First-principles data

Formula & Case & Theory & Remark & Height gain of the HfF$_{4}$ after 20.04 fs [Å] & Height gain of the HfF$_{4}$ after 41.04 fs [Å] & Height gain of the HfF$_{4}$ after 65.04 fs [Å] & Height gain of the HfF$_{4}$ after 100.96 fs [Å] & Height gain of the HfF$_{4}$ after 150.64 fs [Å] & Height gain of the HfF$_{4}$ after 220.03 fs [Å] \\
\hline
amorphous HfO2 with 6.7 OH per nm², then modified (OH replaced by F: 6.7 per nm²) & recoil ejection of HfF4 from the surface, kick along the outward normal to the group HfF4 as a whole with ligands that it shared with its neighbours, which has 2 Hf-O and 3 F-Hf bonds to the surface and whose Hf lies 1.90 Å below the highest atom, 1.19 nm² cell at 0 K, one trajectory after a recoil of 11.78 eV & r2SCAN molecular dynamics & may be off, as the trajectory didn't conserve energy well; a learned potential made the glass & 0.57 & 1.06 & 1.52 & 2.02 & 2.51 & 3.00 \\